{"formula": "BaPt₂As", "sg": "I4̄2d", "case": "[110] axis strained by -3%, remaining dimensions unchanged", "xc": "GGA-PBEsol", "computed band gap [eV]": 0.0}
{"formula": "HfAuZn₂", "sg": "F4̄3m", "xc": "TM", "formation energy [eV per atom]": -0.3}
{"formula": "γ-CuTi-type TiAg", "case": "[100]–[001] shear strain: +3.6%", "xc": "OFR2", "density of states within about 0.2 eV of the Fermi level [states/eV per atom]": 0.425, "mean Fermi velocity [10⁵ m/s]": 4.130, "energy relative to the unstrained cell [meV/atom]": 4.603, "shear stress [GPa]": 2.403}
{"formula": "Ag2Al2SeS3", "sg": "C2", "xc": "HLE17", "computed smallest direct gap [eV]": 2.915}
{"formula": "SrPbHf₂O₆", "sg": "Imm2", "xc": "GGA-PBEsol", "elastic Debye temperature [K]": 416.2, "hole mass (harmonic mean over directions) [m_e]": 1.775}
{"formula": "MgCd₂HgTe₄", "sg": "Pm", "xc": "HSE06", "computed smallest direct gap [eV]": 1.279}
{"formula": "HfTiSi", "sg": "Fmmm", "xc": "r²SCAN", "computed band gap [eV]": 0.0}
{"formula": "Rb₅AgO₂Te", "sg": "P4/mmm", "xc": "LAK", "remark": "doubtful: it includes the strain energy of another functional's geometry", "formation energy [eV per atom]": -1.2}
{"formula": "Ru₂NiAl₃", "sg": "P3̄m1", "xc": "HSE12s", "lowest optical phonon at the zone centre (negative if imaginary) [cm⁻¹]": 209.3}
{"formula": "Ca₃S₂Te", "sg": "P3̄m1", "xc": "GGA-PBEsol", "computed band gap [eV]": 1.0}
{"formula": "PdPt₅Ag₂", "sg": "Immm", "case": "-0.8% [001] uniaxial strain", "xc": "EAM (force field)", "lowest optical phonon at the zone centre (negative if imaginary) [cm⁻¹]": 68.81}
{"formula": "InGaSe₂", "sg": "P3m1", "case": "[112̄0]–[0001] shear strain: +1.5%", "xc": "HSE06+D3", "lowest optical phonon at the zone centre (negative if imaginary) [cm⁻¹]": 12.94}